CNb (space group #225), vacancy-assisted vanadium migration, substitutional on the Nb site, paired with V_Nb | PBEsol on r2SCAN geometries (remark: not checked against measurements; the ideal crystal is unstable in this method; activation energies built on it missed their lab check) | activation energy for migration in three dimensions: 4.81 eV | peak energy of the highest impurity–vacancy exchange step, measured from the most strongly bound impurity–vacancy pair: 3.95 eV
SiO2(101) (α-cristobalite, 4.9 single silanols/nm²), reaction O-Si(OH)(OEt)2* + H2O → O-Si(OH)2(OEt)* + EtOH (co-reactant's ligand exchange; following O-H* + Si(OEt)4 → O-Si(OEt)3* + EtOH and then O-Si(OEt)3* + H2O → O-Si(OH)(OEt)2* + EtOH; the grafted Si is bonded to one O of the surface), periodic cell with a 1.63 nm² cross section | transition-state theory on rev-vdW-DF2//r2SCAN+rVV10 (remark: r2SCAN+rVV10 missed its lab check on barriers; a higher saddle may lie on the way) | log10 of the pseudo-first-order rate constant (s⁻¹) for reaction of a free site with the gas at 1 Torr and 100 °C: -4.7 | log10 of the pseudo-first-order rate constant (s⁻¹) for reaction of a free site with the gas at 1 Torr and 200 °C: -3.5 | log10 of the pseudo-first-order rate constant (s⁻¹) for reaction of a free site with the gas at 1 Torr and 300 °C: -2.7 | log10 of the pseudo-first-order rate constant (s⁻¹) for reaction of a free site with the gas at 1 Torr and 400 °C: -2.2 | log_10 k(100 °C) for barrier crossing by the adsorbed reactant (k in s⁻¹): -2.8 | log_10 k(200 °C) for barrier crossing by the adsorbed reactant (k in s⁻¹): 0.2
AlAs8Ga7 (space group #216), substitutional calcium on the aluminum site (Ca_Al), chemically ordered alloy | HSE06 (remark: spin-orbit coupling matters here, and is left out; may be too deep; not checked against measurements) | (−/0) acceptor level above the valence band: 0.28 eV | (−/0) acceptor level below the conduction band: 1.20 eV
monoclinic ZrO2 (space group P21/c), Rh on Zr's site, charge +1, spin 1, about C1 symmetry, nucleus: O with 1 Rh at 1.82 Å and 2 Zr at 2.37 to 2.43 Å, 1.82 Å from the atom with the most spin | DD-PBE0 on HSE06 geometries | ¹⁷O A_iso: -17.6 MHz | uniaxial hyperfine constant b of the oxygen-17 nucleus (A∥ = a + 2b): -20.9 MHz | ¹⁷O nuclear quadrupole coupling e²Qq/h: 3.25 MHz | N↑ − N↓ in the atom's Voronoi cell: 0.515 electrons
interstitial H at the Al3Sc(111)/O-terminated α-quartz SiO2(0001) interface, area per solute 0.87 nm², supercell with 3:4 surface cells, rotation angle 30°, in-plane strains in SiO2 of 1.7% and 1.7% | PBEsol (remark: the same calculation in r2SCAN missed its lab check; an idealized interface, with no sites tried inside the SiO2; the partner has distorted; a lower structure may exist; on the faces it's nearly two separate defects; the conductor would break within itself first; the fracture surfaces are metastable; the bare oxygen-rich face may have a lower form) | solute-induced change in the work of separation per solute atom in the Rice-Wang model, solute on the Al3Sc side after fracture (negative = embrittling): -0.19 eV
NTa2 (space group #164), randomly distributed substitutional Mo on Ta sites, defect-to-lattice-site ratio 12.1:100, corresponding to 18% of the tantalum positions | r2SCAN on PBEsol geometries | approximate N share of the projected DOS at the Fermi level: 6 % | approximate Mo share of the projected DOS at the Fermi level: 28 %
2H-WSe2 (P63/mmc) with Mn on 4.17% of the W sites (6.7×10²⁰ cm⁻³), bulk layered crystal, periodic array of neutral dopants, at the undoped r2SCAN+rVV10 lattice, site symmetry mm2, no spin-orbit coupling | LAK on r2SCAN+rVV10 geometries (remark: not checked against measurements; another form is close in energy, and other methods may prefer it) | shift on doping of the fourth-lowest level into which the conduction band edge splits (majority spin): 0.269 eV | spectral weight of the fourth-lowest level into which the conduction band edge splits (majority spin): 15 %
β-Si3N4(0001) with 6.0 NH2 and 6.0 NH per nm², etch step (*N)2(*NH)Si(CH3) + HF(g) + H2O(g) → (*N)2SiF(CH3)···*NH2 + H2O(g) (HF adding across the Si-N back bond (to *NH), with H2O as the proton's relay), 1.50 nm² cell | HSE06-D3(BJ)//r2SCAN+rVV10 | calculated gap between the highest occupied and lowest unoccupied levels of the thin slab before reaction, including surface states: 4.18 eV | E_HOMO − E_vac of the slab before reaction: -4.92 eV | lowest unoccupied orbital energy of the initial slab on the absolute vacuum scale: -0.74 eV | calculated HOMO–LUMO gap of the thin slab after the step (including surface states, any gaseous product removed): 4.26 eV | vacuum-referenced energy of the slab's highest occupied state after reaction and desorption of any volatile product: -5.07 eV | lowest unoccupied eigenvalue of the reacted slab, referenced to the vacuum level, with no gas-phase products present: -0.81 eV